Computed values

Crystal, System, Method, Remark, Result
single gas-phase pair of neutral Rh and Os atoms, "lowest electronic state found, head-on collision, by centre-of-mass energy", scalar-relativistic MP2, "not checked against measurements; lacks spin-orbit coupling, which matters here; far from CCSD(T), as second order isn't enough", distance of closest approach r0 at E = 1 eV 1.696 Å; distance of closest approach r0 at E = 3 eV 1.649 Å; distance of closest approach r0 at E = 10 eV 1.539 Å
single gas-phase pair of neutral Al and Ni atoms, "lowest electronic state found, head-on collision, by centre-of-mass energy", scalar-relativistic LDA, not checked against measurements, distance of closest approach r0 at E = 1000 eV 0.4457 Å; distance of closest approach r0 at E = 3000 eV 0.2956 Å
an isolated pair of neutral Br and Ta atoms, "lowest electronic state found, head-on collision, by centre-of-mass energy", scalar-relativistic MP2, not checked against measurements, distance of closest approach r0 at E = 300 eV 0.915 Å; distance of closest approach r0 at E = 1000 eV 0.677 Å
single gas-phase pair of neutral Cs and Pb atoms, "lowest electronic state found, head-on collision, by centre-of-mass energy", scalar-relativistic CCSD(T), not checked against measurements, distance of closest approach r0 at E = 300 eV 1.066 Å; distance of closest approach r0 at E = 1000 eV 0.797 Å; distance of closest approach r0 at E = 3000 eV 0.582 Å